Relaxed structures from a DFT study of these cases:
- bis(tert-butylimido)bis(dimethylamido)molybdenum adsorbed on wurtzite CoO(0001) with 5.7 bridging OH per nm² (a model of cobalt's native oxide)
- the reaction O-H* + Mo(NtBu)2(NMe2)2 → O-Mo(NtBu)2(NMe2)* + HNMe2 (Mo(NtBu)2(NMe2)2 = bis(tert-butylimido)bis(dimethylamido)molybdenum) on wurtzite CoO(0001) with 5.7 bridging OH per nm² (a model of cobalt's native oxide)
- the reaction O-H* + Mo(NtBu)2(NMe2)2 → O-Mo(NtBu)(NHtBu)(NMe2)2* (Mo(NtBu)2(NMe2)2 = bis(tert-butylimido)bis(dimethylamido)molybdenum) on wurtzite CoO(0001) with 5.7 bridging OH per nm² (a model of cobalt's native oxide)
- the reaction Mo(NtBu)2(NMe2)2 → Mo(NtBu)2(NMe2)* + NMe2* (Mo(NtBu)2(NMe2)2 = bis(tert-butylimido)bis(dimethylamido)molybdenum) on wurtzite CoO(0001) with 5.7 bridging OH per nm² (a model of cobalt's native oxide)

They can include metastable forms and reference structures, such as a clean host or a free molecule. Learned potentials proposed many of the starting structures, and made any amorphous part.

A slab (C12Co48H46MoN4O56), relaxed in r2SCAN+rVV10 with the first 40 atoms held:
167
Lattice="12.7368 0 0 -6.3684 11.0304 0 0 0 32.5" pbc="T T F"
H 1.754 0.906 6.001
H 8.122 0.905 6.001
H 0.161 3.662 6
H 6.529 3.664 6.001
H -1.429 6.42 6.001
H 4.937 6.42 6.001
H -3.023 9.176 6.001
H 3.343 9.178 6.001
O 1.616 0.842 6.953
O 7.983 0.842 6.953
O 4.662 0.851 7.036
O 11.029 0.853 7.035
O 0.023 3.598 6.952
O 3.07 3.609 7.035
O 6.391 3.6 6.953
O 9.437 3.61 7.036
O -1.568 6.356 6.953
O 1.477 6.366 7.036
O 4.799 6.357 6.953
O 7.845 6.368 7.035
O -3.161 9.113 6.953
O -0.115 9.124 7.035
O 3.206 9.114 6.953
O 6.253 9.126 7.036
Co -0.131 1.685 7.573
Co 6.238 1.686 7.574
Co -1.722 4.443 7.574
Co 4.645 4.444 7.574
Co -3.314 7.199 7.574
Co 3.053 7.201 7.574
Co -4.906 9.958 7.574
Co 1.46 9.959 7.574
Co 3.228 1.888 7.74
Co 9.595 1.89 7.74
Co 1.635 4.645 7.739
Co 8.002 4.647 7.74
Co 0.044 7.403 7.741
Co 6.411 7.405 7.74
Co -1.55 10.16 7.74
Co 4.818 10.162 7.739
O 6.348 1.779 9.514
O -0.083 1.899 9.511
O 4.756 4.538 9.514
O -1.676 4.654 9.512
O 3.168 7.298 9.515
O -3.269 7.416 9.512
O 1.582 10.055 9.514
O -4.857 10.171 9.513
O 3.246 1.796 9.703
O 9.541 1.926 9.702
O 1.654 4.553 9.701
O 7.947 4.678 9.703
O 0.07 7.312 9.7
O 6.359 7.437 9.703
O -1.531 10.065 9.703
O 4.766 10.194 9.703
Co 7.954 0.872 10.131
Co 1.519 0.988 10.13
Co 6.359 3.626 10.134
Co -0.071 3.746 10.133
Co 4.77 6.385 10.132
Co -1.66 6.507 10.116
Co 3.18 9.141 10.146
Co -3.257 9.262 10.141
Co 4.83 0.872 10.391
Co 11.126 1.013 10.39
Co 3.237 3.633 10.395
Co 9.533 3.771 10.398
Co 1.652 6.388 10.396
Co 7.944 6.525 10.394
Co 0.061 9.149 10.388
Co 6.353 9.285 10.394
O 8.043 0.68 12.035
O 1.432 1.079 12.044
O 6.442 3.421 12.038
O -0.155 3.837 12.048
O 4.869 6.183 12.035
O -1.733 6.603 12.026
O 3.279 8.943 12.052
O -3.342 9.357 12.058
O 4.891 0.775 12.391
O 11.076 1.086 12.388
O 3.298 3.542 12.392
O 9.485 3.839 12.399
O 1.732 6.296 12.39
O 7.908 6.584 12.393
O 0.143 9.069 12.384
O 6.315 9.347 12.395
Co 6.557 1.671 12.847
Co -0.039 2.062 12.842
Co 4.966 4.433 12.846
Co -1.623 4.827 12.824
Co -3.204 7.569 12.836
Co 3.166 1.644 12.87
Co 9.359 1.924 12.876
Co 1.567 4.404 12.904
Co 7.763 4.668 12.873
Co 0.004 7.172 12.872
Co 3.402 7.189 12.859
Co 6.198 7.428 12.863
Co -1.592 9.904 12.866
Co 1.807 9.969 12.851
Co 4.604 10.2 12.863
Co -4.808 10.343 12.855
O 0.96 3.062 14.232
O -0.637 5.873 14.19
O -2.208 8.593 14.21
O 2.519 0.371 14.25
O 7.92 1.989 14.266
O 6.331 4.737 14.265
O 4.791 7.489 14.271
O 3.185 10.31 14.256
H 9.42 0.056 14.812
H 1.544 2.547 14.8
H 7.756 2.763 14.818
H 6.186 5.514 14.818
H 1.797 7.846 14.793
H 4.669 8.264 14.831
H -0.164 5.516 14.95
H -1.671 8.152 14.883
H -3.265 10.936 14.858
H -2.87 5.783 15.19
H -1.509 3.61 15.283
H 2.172 5.522 15.293
H 8.443 4.882 15.774
H -1.383 10.364 15.763
H 9.83 2.721 15.926
C 1.708 8.058 15.879
H 1.037 8.907 16.004
C 9.326 5.451 16.08
C 10.692 3.338 16.196
H 2.713 8.351 16.21
H -3.535 8.944 16.158
C 2.066 5.739 16.372
H 8.998 6.338 16.626
N 1.226 6.899 16.586
H -1.366 2.743 16.81
H 3.08 5.906 16.762
C -1.432 10.645 16.818
H 4.348 0.531 16.915
H 1.644 4.856 16.853
C -2.494 4.593 16.956
C -3.505 9.263 17.201
H -0.416 10.851 17.16
N -1.325 5.345 17.345
H -4.1 10.174 17.31
N -1.26 8.329 17.467
C -2.06 9.514 17.646
Mo -0.404 6.809 17.693
H -3.955 8.482 17.819
H 8.605 3.603 17.975
C 9.496 4.181 18.232
H 9.192 5.066 18.793
H 10.135 3.566 18.868
C -2.036 9.898 19.131
H -2.649 10.786 19.305
H 1.106 8.487 19.457
H -1.016 10.109 19.454
N 0.123 6.633 19.572
H -2.428 9.078 19.736
H -0.747 4.787 20.011
C 0.847 7.724 20.193
C -0.231 5.598 20.518
H 1.781 7.363 20.645
H 0.667 5.194 21.007
H 0.252 8.202 20.984
H -0.884 5.992 21.31

A slab (C10Co48H39MoN3O56), relaxed in r2SCAN+rVV10 with the first 40 atoms held:
157
Lattice="12.7368 0 0 -6.3684 11.0304 0 0 0 32.5" pbc="T T F"
H 1.754 0.906 6.001
H 8.122 0.905 6.001
H 0.161 3.662 6
H 6.529 3.664 6.001
H -1.429 6.42 6.001
H 4.937 6.42 6.001
H -3.023 9.176 6.001
H 3.343 9.178 6.001
O 1.616 0.842 6.953
O 7.983 0.842 6.953
O 4.662 0.851 7.036
O 11.029 0.853 7.035
O 0.023 3.598 6.952
O 3.07 3.609 7.035
O 6.391 3.6 6.953
O 9.437 3.61 7.036
O -1.568 6.356 6.953
O 1.477 6.366 7.036
O 4.799 6.357 6.953
O 7.845 6.368 7.035
O -3.161 9.113 6.953
O -0.115 9.124 7.035
O 3.206 9.114 6.953
O 6.253 9.126 7.036
Co -0.131 1.685 7.573
Co 6.238 1.686 7.574
Co -1.722 4.443 7.574
Co 4.645 4.444 7.574
Co -3.314 7.199 7.574
Co 3.053 7.201 7.574
Co -4.906 9.958 7.574
Co 1.46 9.959 7.574
Co 3.228 1.888 7.74
Co 9.595 1.89 7.74
Co 1.635 4.645 7.739
Co 8.002 4.647 7.74
Co 0.044 7.403 7.741
Co 6.411 7.405 7.74
Co -1.55 10.16 7.74
Co 4.818 10.162 7.739
O 6.338 1.77 9.512
O -0.089 1.921 9.52
O 4.714 4.531 9.518
O -1.695 4.642 9.54
O 3.249 7.341 9.478
O -3.201 7.361 9.543
O 1.584 10.035 9.51
O -4.833 10.164 9.51
O 3.236 1.806 9.703
O 9.531 1.904 9.698
O 1.608 4.51 9.685
O 7.918 4.666 9.698
O 0.005 7.303 9.702
O 6.404 7.438 9.702
O -1.536 10.067 9.698
O 4.799 10.208 9.703
Co 7.942 0.856 10.116
Co 1.513 0.988 10.118
Co 6.322 3.62 10.121
Co 4.813 6.38 10.119
Co -3.244 9.226 10.13
Co 3.207 9.167 10.138
Co -0.108 3.747 10.222
Co 1.676 6.398 10.19
Co -1.649 6.441 10.299
Co 4.811 0.873 10.388
Co 11.129 1.021 10.396
Co 3.194 3.636 10.422
Co 9.5 3.749 10.386
Co 7.975 6.51 10.401
Co 0.054 9.149 10.373
Co 6.376 9.284 10.394
O 8.005 0.636 12.016
O 1.416 1.068 12.032
O 6.379 3.386 12.022
O 4.959 6.167 12.012
O 3.309 8.975 12.037
O -3.344 9.298 12.046
O -0.177 3.933 12.147
O 1.895 6.351 12.1
O -1.6 6.473 12.279
O 4.84 0.762 12.38
O 11.074 1.105 12.395
O 3.227 3.554 12.424
O 9.402 3.784 12.377
O 7.962 6.561 12.405
O 0.127 9.066 12.366
O 6.32 9.344 12.392
Co 6.514 1.633 12.819
Co -0.022 2.108 12.809
Co 4.917 4.415 12.834
Co 7.695 4.638 12.835
Co 0.209 7.155 12.753
Co 3.481 7.205 12.785
Co -4.796 10.328 12.834
Co 3.123 1.661 12.893
Co 9.312 1.869 12.854
Co 6.251 7.425 12.863
Co -3.143 7.54 12.865
Co -1.61 9.894 12.865
Co 1.805 9.936 12.852
Co 4.619 10.22 12.866
Co 1.573 4.593 12.984
Co -1.72 4.688 13.051
O 2.525 0.331 14.244
O 0.932 3.034 14.249
O 4.813 7.475 14.243
O -2.224 8.624 14.237
O 7.855 1.902 14.254
O 6.287 4.701 14.258
O 0.736 6.018 14.288
O 3.181 10.267 14.256
H 1.497 2.499 14.817
H 7.669 2.658 14.824
H 6.134 5.49 14.792
H 4.66 8.244 14.803
H -3.239 10.869 14.811
H -1.659 8.164 14.887
H 3.018 11.008 14.851
H 9.987 2.562 15.13
H 8.676 4.57 15.083
N -1.942 4.522 15.172
H -3.284 6.167 15.208
H -0.981 2.656 15.379
C 9.503 5.128 15.541
C 10.799 3.117 15.62
Mo -0.278 5.606 15.768
H -0.628 9.775 16.085
H 2.722 3.153 16.333
N -0.939 7.133 16.383
H 9.356 5.109 16.628
H 10.634 3.061 16.703
H -2.939 8.851 16.656
H 3.184 5.541 16.782
H 0.809 9.088 16.856
N 0.65 4.786 16.995
C -0.237 9.356 17.016
H 1.459 2.274 17.224
C 2.262 3.008 17.312
C -1.045 8.121 17.438
C -2.527 8.488 17.599
C 1.725 4.342 17.847
C 2.846 5.387 17.809
H -0.288 10.127 17.789
H -3.101 7.615 17.914
H 3.022 2.612 17.99
H 2.498 6.342 18.204
H 3.695 5.051 18.41
H -2.638 9.267 18.357
H 0.548 7.309 18.656
C -0.506 7.567 18.755
H -1.051 6.664 19.039
H 0.401 3.417 19.291
C 1.202 4.157 19.275
H -0.613 8.306 19.552
H 0.811 5.097 19.664
H 2.005 3.815 19.932

A slab (C10Co48H39MoN3O56), relaxed in r2SCAN+rVV10 with the first 40 atoms held:
157
Lattice="12.7368 0 0 -6.3684 11.0304 0 0 0 32.5" pbc="T T F"
H 1.754 0.906 6.001
H 8.122 0.905 6.001
H 0.161 3.662 6
H 6.529 3.664 6.001
H -1.429 6.42 6.001
H 4.937 6.42 6.001
H -3.023 9.176 6.001
H 3.343 9.178 6.001
O 1.616 0.842 6.953
O 7.983 0.842 6.953
O 4.662 0.851 7.036
O 11.029 0.853 7.035
O 0.023 3.598 6.952
O 3.07 3.609 7.035
O 6.391 3.6 6.953
O 9.437 3.61 7.036
O -1.568 6.356 6.953
O 1.477 6.366 7.036
O 4.799 6.357 6.953
O 7.845 6.368 7.035
O -3.161 9.113 6.953
O -0.115 9.124 7.035
O 3.206 9.114 6.953
O 6.253 9.126 7.036
Co -0.131 1.685 7.573
Co 6.238 1.686 7.574
Co -1.722 4.443 7.574
Co 4.645 4.444 7.574
Co -3.314 7.199 7.574
Co 3.053 7.201 7.574
Co -4.906 9.958 7.574
Co 1.46 9.959 7.574
Co 3.228 1.888 7.74
Co 9.595 1.89 7.74
Co 1.635 4.645 7.739
Co 8.002 4.647 7.74
Co 0.044 7.403 7.741
Co 6.411 7.405 7.74
Co -1.55 10.16 7.74
Co 4.818 10.162 7.739
O 6.34 1.77 9.511
O -0.091 1.922 9.521
O 4.714 4.531 9.517
O -1.694 4.642 9.541
O 3.247 7.338 9.479
O -3.202 7.362 9.542
O 1.584 10.034 9.51
O -4.835 10.163 9.509
O 3.237 1.805 9.702
O 9.531 1.904 9.698
O 1.603 4.506 9.686
O 7.919 4.666 9.699
O 0.008 7.302 9.702
O 6.402 7.438 9.702
O -1.535 10.065 9.697
O 4.797 10.206 9.702
Co 7.942 0.855 10.117
Co 1.512 0.988 10.113
Co 6.323 3.62 10.122
Co 4.812 6.379 10.12
Co -3.244 9.227 10.126
Co 3.206 9.165 10.14
Co -0.111 3.745 10.233
Co 1.677 6.393 10.194
Co -1.649 6.442 10.295
Co 4.814 0.872 10.384
Co 11.128 1.019 10.397
Co 3.194 3.636 10.419
Co 9.501 3.749 10.387
Co 7.974 6.51 10.4
Co 0.055 9.148 10.373
Co 6.375 9.284 10.396
O 8.006 0.636 12.018
O 1.418 1.067 12.025
O 6.379 3.387 12.022
O 4.96 6.167 12.013
O 3.306 8.971 12.039
O -3.347 9.303 12.04
O 1.896 6.339 12.105
O -0.188 3.929 12.162
O -1.601 6.483 12.273
O 4.847 0.757 12.375
O 11.07 1.1 12.395
O 3.231 3.551 12.419
O 9.403 3.787 12.378
O 7.962 6.562 12.404
O 0.128 9.063 12.368
O 6.32 9.344 12.393
Co 0.212 7.151 12.745
Co 6.516 1.633 12.822
Co -0.027 2.099 12.808
Co 4.916 4.415 12.838
Co 7.694 4.64 12.834
Co 3.48 7.201 12.786
Co -4.797 10.329 12.834
Co 3.131 1.654 12.875
Co 9.312 1.871 12.854
Co 6.251 7.424 12.862
Co -3.146 7.546 12.864
Co -1.61 9.891 12.864
Co 1.804 9.936 12.853
Co 4.616 10.214 12.873
Co 1.572 4.573 12.986
Co -1.73 4.705 13.056
O 2.526 0.338 14.241
O 0.964 2.989 14.25
O 4.812 7.477 14.242
O -2.244 8.638 14.238
O 7.858 1.907 14.255
O 6.286 4.699 14.258
O 0.713 5.993 14.279
O 3.179 10.266 14.26
H 1.559 2.408 14.739
H 7.671 2.665 14.822
H 6.13 5.483 14.8
H 4.659 8.238 14.814
H -3.239 10.871 14.805
H 3.018 11.012 14.848
H -1.681 8.187 14.9
H 9.981 2.615 15.13
H 8.652 4.621 15.086
N -1.967 4.582 15.175
H -3.314 6.221 15.214
H -0.988 2.724 15.378
C 9.477 5.181 15.545
C 10.788 3.175 15.621
Mo -0.305 5.666 15.772
H 2.806 3.882 15.858
H -0.729 9.881 16.021
N -0.921 7.228 16.358
H 9.33 5.158 16.631
H 10.626 3.115 16.704
H 3.198 5.361 16.739
H -2.95 8.866 16.744
H 0.786 9.251 16.684
H 1.125 2.217 16.85
C 2.946 4.305 16.855
C -0.255 9.483 16.921
N 0.582 4.806 17.001
H 3.783 3.796 17.339
C -0.985 8.223 17.411
C 1.667 4.148 17.688
C -2.464 8.54 17.665
H -0.274 10.257 17.692
C 1.298 2.665 17.829
H -2.983 7.653 18.035
H 2.107 2.124 18.324
H 0.39 2.556 18.424
H -2.556 9.332 18.412
H 0.728 7.51 18.519
C -0.33 7.709 18.691
H 2.165 5.808 18.993
H -0.8 6.78 19.017
C 1.865 4.763 19.075
H -0.421 8.45 19.488
H 2.646 4.223 19.615
H 0.942 4.712 19.654

A slab (C12Co48H46MoN4O56), relaxed in r2SCAN+rVV10 with the first 40 atoms held:
167
Lattice="12.7368 0 0 -6.3684 11.0304 0 0 0 32.5" pbc="T T F"
H 1.754 0.906 6.001
H 8.122 0.905 6.001
H 0.161 3.662 6
H 6.529 3.664 6.001
H -1.429 6.42 6.001
H 4.937 6.42 6.001
H -3.023 9.176 6.001
H 3.343 9.178 6.001
O 1.616 0.842 6.953
O 7.983 0.842 6.953
O 4.662 0.851 7.036
O 11.029 0.853 7.035
O 0.023 3.598 6.952
O 3.07 3.609 7.035
O 6.391 3.6 6.953
O 9.437 3.61 7.036
O -1.568 6.356 6.953
O 1.477 6.366 7.036
O 4.799 6.357 6.953
O 7.845 6.368 7.035
O -3.161 9.113 6.953
O -0.115 9.124 7.035
O 3.206 9.114 6.953
O 6.253 9.126 7.036
Co -0.131 1.685 7.573
Co 6.238 1.686 7.574
Co -1.722 4.443 7.574
Co 4.645 4.444 7.574
Co -3.314 7.199 7.574
Co 3.053 7.201 7.574
Co -4.906 9.958 7.574
Co 1.46 9.959 7.574
Co 3.228 1.888 7.74
Co 9.595 1.89 7.74
Co 1.635 4.645 7.739
Co 8.002 4.647 7.74
Co 0.044 7.403 7.741
Co 6.411 7.405 7.74
Co -1.55 10.16 7.74
Co 4.818 10.162 7.739
O 6.315 1.78 9.518
O -0.071 1.86 9.538
O 4.795 4.547 9.498
O -1.609 4.612 9.537
O 3.148 7.265 9.509
O -3.231 7.416 9.51
O 1.546 10.043 9.508
O -4.874 10.198 9.519
O 3.231 1.792 9.693
O 9.53 1.909 9.695
O 1.619 4.518 9.713
O 7.984 4.678 9.7
O 0.054 7.292 9.706
O 6.369 7.443 9.69
O -1.554 10.093 9.703
O 4.72 10.176 9.688
Co 7.928 0.869 10.096
Co 6.387 3.625 10.125
Co 4.777 6.391 10.1
Co 3.143 9.115 10.111
Co -3.272 9.269 10.118
Co 1.532 0.997 10.234
Co -1.656 6.465 10.151
Co -0.054 3.669 10.273
Co 4.791 0.895 10.439
Co 11.117 0.994 10.39
Co 3.26 3.631 10.357
Co 9.567 3.753 10.384
Co 1.638 6.354 10.391
Co 7.962 6.535 10.361
Co 0.017 9.139 10.359
Co 6.325 9.294 10.351
O 7.999 0.654 11.997
O 6.552 3.448 12.029
O 4.875 6.258 12.003
O 3.154 8.885 12.011
O -3.389 9.379 12.037
O 1.591 1.167 12.148
O -1.78 6.541 12.076
O -0.1 3.654 12.233
O 3.457 3.619 12.294
O 7.906 6.643 12.344
O 6.209 9.375 12.342
O 4.854 0.808 12.43
O 11.054 1.018 12.365
O 9.555 3.804 12.383
O 1.692 6.248 12.393
O 0.011 9.02 12.352
Co -4.905 10.37 12.723
Co 6.555 1.681 12.81
Co 9.36 1.876 12.811
Co 1.679 4.313 12.827
Co 5.089 4.514 12.771
Co 7.881 4.72 12.805
Co -0.029 7.123 12.83
Co 3.359 7.156 12.842
Co 6.186 7.475 12.842
Co -3.226 7.606 12.825
Co 1.664 9.914 12.771
Co 4.445 10.147 12.819
Co -1.555 4.764 12.867
Co -1.671 9.95 12.859
Co 0.006 1.865 13.11
Co 3.236 1.811 13.217
O 7.96 1.956 14.244
O 1.653 2.967 14.224
O 6.485 4.919 14.178
O 4.746 7.521 14.248
O 2.946 10.226 14.218
O -0.625 5.874 14.269
O -2.321 8.66 14.269
O 2.171 0.009 14.458
H 6.355 5.709 14.716
H 2.729 11.029 14.71
H 7.869 2.75 14.784
H 0.051 5.459 14.814
H -1.703 8.155 14.81
H 4.584 8.275 14.826
H -3.703 10.329 14.889
N -0.176 1.304 15.138
H 4.755 10.786 15.123
H 5.772 0.978 15.221
N 3.874 1.898 15.246
H 10.578 2.049 15.168
H 5.46 3.288 15.213
H 3.844 4.01 15.208
H 6.45 10.248 15.151
H -0.895 3.284 15.372
H -1.941 10.895 15.513
C 5.75 10.997 15.522
C -1.18 2.262 15.628
C 4.447 3.196 15.613
C 4.798 0.869 15.718
Mo 1.828 1.764 15.789
H 1.47 4.15 16.072
H 5.683 10.904 16.614
H 11.424 2.197 16.716
H 4.51 3.315 16.704
H -3.728 9.152 16.697
H 4.972 0.966 16.797
N 1.571 3.416 16.77
H 7.263 9.203 16.996
N 1.949 0.668 17.162
H 0.984 5.967 17.359
C -4.494 9.296 17.462
H 2.725 5.688 17.557
H -0.673 4.2 18.047
C 1.742 5.499 17.994
C 1.489 3.995 18.119
H -2.173 10.439 18.143
H -4.385 8.501 18.203
C -4.333 10.66 18.155
H 3.541 3.566 18.669
C 0.087 3.749 18.687
H 6.312 10.865 18.715
H -0.11 2.678 18.754
C -2.962 10.689 18.849
C 2.533 3.374 19.04
H 1.703 5.98 18.974
H 2.389 2.299 19.099
C -5.446 10.845 19.196
H 3.62 0.639 19.275
H 0.001 4.184 19.686
H -2.95 9.953 19.655
H 1.053 0.745 19.751
H -5.428 10.017 19.907
H 2.445 3.795 20.043

A slab (C12Co48H46MoN4O56), relaxed in r2SCAN+rVV10 with the first 40 atoms held:
167
Lattice="12.7368 0 0 -6.3684 11.0304 0 0 0 32.5" pbc="T T F"
H 1.754 0.906 6
H 8.122 0.905 6.001
H 0.161 3.662 6
H 6.529 3.664 6.001
H -1.429 6.42 6.001
H 4.937 6.42 6
H -3.023 9.176 6.001
H 3.343 9.178 6.001
O 1.616 0.842 6.953
O 7.983 0.842 6.953
O 4.662 0.851 7.036
O 11.029 0.853 7.035
O 0.023 3.598 6.952
O 3.07 3.609 7.035
O 6.391 3.6 6.953
O 9.437 3.61 7.036
O -1.568 6.356 6.953
O 1.477 6.366 7.036
O 4.799 6.357 6.953
O 7.845 6.368 7.035
O -3.161 9.113 6.953
O -0.115 9.124 7.035
O 3.206 9.114 6.953
O 6.253 9.126 7.036
Co -0.131 1.685 7.573
Co 6.238 1.686 7.574
Co -1.722 4.443 7.574
Co 4.645 4.444 7.574
Co -3.314 7.199 7.574
Co 3.053 7.201 7.574
Co -4.906 9.958 7.574
Co 1.46 9.959 7.574
Co 3.228 1.888 7.74
Co 9.595 1.89 7.74
Co 1.635 4.645 7.739
Co 8.002 4.647 7.74
Co 0.044 7.403 7.741
Co 6.411 7.405 7.739
Co -1.55 10.16 7.74
Co 4.818 10.162 7.739
O 6.331 1.839 9.546
O -0.08 1.954 9.51
O 4.76 4.505 9.531
O -1.598 4.7 9.475
O 3.16 7.288 9.516
O -3.27 7.377 9.524
O 1.551 10.1 9.538
O -4.879 10.166 9.511
O 3.198 1.793 9.681
O 9.502 1.811 9.702
O 1.608 4.54 9.709
O 7.907 4.678 9.679
O 0.051 7.317 9.709
O 6.352 7.404 9.699
O -1.556 10.039 9.684
O 4.757 10.126 9.688
Co 1.486 0.983 10.136
Co 9.567 3.764 10.13
Co 4.761 6.357 10.133
Co 3.137 9.134 10.131
Co -3.281 9.23 10.114
Co 7.865 0.88 10.241
Co -1.662 6.5 10.205
Co 4.791 0.867 10.311
Co 11.171 0.955 10.282
Co 6.358 3.66 10.279
Co -0.104 3.765 10.283
Co 3.205 3.629 10.379
Co 1.632 6.375 10.383
Co 7.935 6.504 10.425
Co 0.036 9.15 10.384
Co 6.354 9.241 10.389
O 1.399 1.088 12.046
O 9.636 3.705 12.025
O 4.848 6.173 12.041
O 3.187 8.974 12.046
O -3.379 9.348 12.025
O -1.761 6.535 12.112
O 7.893 0.845 12.248
O 6.577 3.638 12.221
O -0.26 3.935 12.191
O 4.817 0.74 12.27
O 11.189 0.986 12.284
Co 9.499 1.894 12.437
O 3.245 3.532 12.357
O 1.713 6.292 12.376
O 7.896 6.557 12.415
O 0.124 9.092 12.378
O 6.3 9.296 12.382
Co -0.044 2.108 12.847
Co -0.01 7.171 12.833
Co 3.372 7.198 12.806
Co -3.226 7.583 12.833
Co -1.635 9.903 12.824
Co 4.601 10.148 12.829
Co -4.845 10.333 12.818
Co 3.14 1.631 12.862
Co 6.344 1.824 12.884
Co 1.542 4.409 12.922
Co 4.913 4.417 12.894
Co 8.162 4.616 12.894
Co 6.193 7.375 12.863
Co 1.759 10.024 12.883
Co -1.741 4.857 13.222
O 2.518 0.306 14.219
O -2.249 8.649 14.225
O 3.201 10.283 14.247
O 0.962 3.065 14.269
O 4.729 7.515 14.254
H 9.729 2.48 14.401
O -0.572 6.096 14.367
N 9.353 4.574 14.484
O 5.422 2.257 14.569
O 5.451 4.846 14.732
H 4.837 1.516 14.776
H 1.564 2.544 14.815
H -1.639 8.127 14.763
H 4.594 8.315 14.776
H -3.285 10.798 14.786
H 5.193 5.766 14.919
H 3.179 11.004 14.883
H 0.041 5.746 15.019
C 9.485 3.277 15.135
H -3.738 6.567 15.066
C 9.112 5.576 15.518
H 2.249 6.174 15.592
H 8.564 2.976 15.655
H 10.313 3.262 15.863
H 8.193 5.349 16.076
H -2.788 5.634 16.229
Mo 5.015 3.539 16.313
H 1.353 4.899 16.444
C 1.872 5.853 16.569
H -2.19 10.821 16.552
H 5.71 0.674 16.727
H 4.209 7.299 16.681
N 3.996 1.891 16.832
H 2.083 1.013 16.855
H 1.162 6.602 16.93
N 3.936 4.691 17.05
C 4.674 0.632 17.065
H 2.11 2.766 17.097
C 2.636 1.841 17.322
N 6.454 3.4 17.315
C 3.043 5.697 17.548
C 3.797 7.029 17.654
H 9.049 3.946 17.958
H 3.112 7.816 17.977
H 4.677 0.381 18.138
H 8.647 2.246 18.246
H 7.293 5.747 18.339
H 2.608 1.684 18.413
H 4.615 6.96 18.371
C 8.503 3.265 18.611
C 7.012 3.617 18.635
H 1.98 4.335 18.87
C 2.53 5.274 18.931
C 6.826 5.074 19.06
H 5.763 5.308 19.114
H 6.439 1.649 19.349
H 1.868 6.042 19.336
C 6.28 2.694 19.619
H 5.208 2.898 19.594
H 8.923 3.339 19.616
H 3.367 5.138 19.618
H 7.274 5.247 20.042
H 6.651 2.852 20.635
